Computed values

[hybrid DFT (HSE06)] elemental silicon-I, Zn_Si-Zn_Si complex, charge 0, spin 1, about D3d symmetry, nucleus: Si with 4 Si at 2.36 Å, 3.83 Å from the atom with the most spin, mean of 6 alike (remark: the ground state is unsure; probably depends on the cell's size): spin-up minus spin-down electron count in the atom's Voronoi cell = 0.015 electrons, s-orbital spin population in the atom's PAW sphere = 0.001 electrons, PAW-sphere p spin population of the atom = 0.007 electrons